Calculated properties

HSE06+D3(BJ) predicts that bismuth trisulfide (P2_1/c) (remark: doubtful: it includes the strain energy of another functional's geometry) has a ΔEf of -0.39 eV per atom. Experiment gives Bi2S3 (bismuthinite, Pnma) a formation enthalpy of -143.1 kJ/mol. PBEsol predicts that Sr2UCoO6 (Fm-3m) has a ΔEf of -2.62 eV per atom. PBEsol predicts that Ag9InSn2 (P-6m2) has a ΔEf of 0.06 eV per atom. LDA predicts that Ag2PdSe2 (Cmc2_1) (remark: doubtful: it includes the strain energy of another functional's geometry) has a ΔEf of -0.10 eV per atom. LDA gives caesium magnesium fluoride (Pm-3m) (remark: doubtful: it includes the strain energy of another functional's geometry) a ΔEf of -3.60 eV per atom. TM predicts that Ag3ReF7 (Cm) (remark: doubtful: it includes the strain energy of another functional's geometry) has a ΔEf of -1.43 eV per atom. PBEsol predicts that Li3MgRu4Zn4 (Cm) has a ΔEf of 0.07 eV per atom. LDA gives MgSc2HfN4 (P2/m) (remark: doubtful: it includes the strain energy of another functional's geometry) a ΔEf of -2.02 eV per atom.